{"formula": "amorphous In-Zn oxide (In:Zn = 1:1)", "case": "O atom (bonded to 1 In and 2 Zn; 3.04 Å from the defect) at an O vacancy (charge +2; the missing O was bonded to 1 In and 2 Zn; nearest metals Zn at 2.0 Å, Zn at 2.1 Å, In at 2.2 Å, Zn at 3.4 Å and Zn at 3.6 Å)", "xc": "LAK on r²SCAN geometries", "remark": "such values missed their lab check; a learned potential made the glass", "¹⁷O quadrupolar coupling constant C_Q [MHz]": 4.22}
{"formula": "scission of surface-bound HCOOH into surface-bound HCO and OH on Mo(110) predosed with O to 10.7 atoms/nm²", "case": "supercell area of 1.12 nm²", "xc": "rev-vdW-DF2", "remark": "this method missed its lab check on clean surfaces' barriers; the layer rearranges into a lower form than its reference; the layer has a lower arrangement that the search missed; the barrier may be far too high, as the path may not begin at the reactant's lowest pose; counts from the reactant's rearranged layer; the top may be too high, as its layer is in a higher form than the reactant's", "E_TS − E_IS, with the adsorbed reactant as initial state [eV]": 0.46}